Computed values

crystal  system  method  remark  soft-mode frequency along a [cm-1]  soft-mode frequency along b [cm-1]  soft-mode frequency along c [cm-1]  soft-mode share of the ionic permittivity along a  soft-mode share of the ionic permittivity along b  soft-mode share of the ionic permittivity along c
rutile TiO2  (110) film at -2% biaxial strain, space group Imma, the ideal rutile cell's axes a ≤ b  PBEsol  the same calculation in r2SCAN+rVV10 missed its lab check; r2SCAN+rVV10 missed a lab check of how strain shifts anatase's soft mode; undoped rutile TiO2 comes out much too soft  110  110  101  0.24  0.24  0.44